First-principles data

crystal  space group  method  modulus of rigidity (G) [GPa]  E-modulus [GPa]  Poisson's coefficient ν  ρ [g/cm3]  bulk modulus of elasticity [GPa]  universal anisotropy factor A$_U$
AgCNH$_2$S$_2$  I$\bar{4}$2d  r2SCAN meta-GGA  15.3  40.0  0.31  3.40  33.0  1.0
BaSrSb  P4/nmm  r²SCAN+rVV10  19.3  47.3  0.23  4.79  28.6  0.43
lithium lanthanum germanide Li$_4$La$_3$Ge$_4$  Immm  r2SCAN meta-GGA  41.7  101  0.21  5.15  56.3  0.37
Y2Cl3  C2/m  r²SCAN+rVV10  22.4  55.8  0.24  3.69  34.6  0.60
zirconium manganese silicide ZrMnSi$_2$  Immm  r2SCAN meta-GGA  111  261  0.17  5.67  131  0.13
thallium tin oxide Tl$_2$SnO$_3$  Pnma  r2SCAN meta-GGA  24.1  61.3  0.27  9.10  40.1  1.6
platinum indium phosphide Pt$_4$InP  P4/mmm  r2SCAN meta-GGA  50.3  138  0.37  14.7  177  3.2
chromium tin ruthenium oxide CrSnRuO$_6$  P4$_2$nm  r²SCAN+U  96.0  251  0.31  6.22  216  2.9
inverse perovskite Ba$_3$PbO  Pm$\bar{3}$m  r²SCAN+rVV10  28.5  69.4  0.22  6.50  41.0  0.01
MgB12C2  Imma  r2SCAN meta-GGA  227  514  0.13  2.72  234  0.20
Sc$_3$NS$_2$  P$\bar{3}$m1  r2SCAN meta-GGA  86.8  213  0.23  3.83  130  0.25
Mn$_3$NiPd$_4$ intermetallic  Fmmm  r2SCAN meta-GGA  65.4  171  0.31  9.44  149  1.1